Calculated properties

* YMg(100) [Pm-3m]/PdP2O6(210) [Pmna] interface: r²SCAN+rVV10 shortest distance across 2.19 Å, interface dipole -3.14 eV
* Mo/BeTe(001) interface: r²SCAN with HSE06 band edges (remark: this method failed a lab check: a barrier's change between two contacts on one III–V crystal; this method failed a lab check: a barrier's change between two nitrides or other such compounds on Si or Ge) electron barrier 2.38 eV, hole barrier 0.0259 eV